Formula & Space group & System & Theory & Remark & Substitution energy [eV] \\
\hline
Nb2IrRh & #123 & Ta on the Nb site (Ta_Nb), sublattice concentration 1/16 & r2SCAN & - & -0.1 \\
Si3C & P-6m2 & P substituting for C, 1 in 8 & HSE06 & - & -1.8 \\
BeCN2 & #122 & Sb on the Be site (Sb_Be), sublattice concentration 1/12 & TM & doubtful: it includes the strain energy of another functional's geometry & 5.3 \\
Ba2MgAg7 & #115 & Ca on the Mg site (Ca_Mg), sublattice concentration 1/4 & r2SCAN & - & -0.2 \\
ordered Sn0.1875Si0.3125Ge0.5 & #6 & Al on the Si site (Al_Si) (site 3 of 5), sublattice concentration 1/10 & SG4 & doubtful: it includes the strain energy of another functional's geometry & 0.1 \\
InTe & #225 & Gd on the In site (Gd_In), sublattice concentration 1/16 & PET-OMat-S (machine-learned potential) & - & -2.1 \\
tetradymite-type Bi2Te2Se & - & Zr on the Bi site (Zr_Bi), sublattice concentration 1/14 & rVV10 & doubtful & -1.5 \\
Sc4Al3N7 & #8 & O on the N site (O_N) (site 4 of 7), sublattice concentration 1/21 & HSE06 & doubtful & -2.4 \\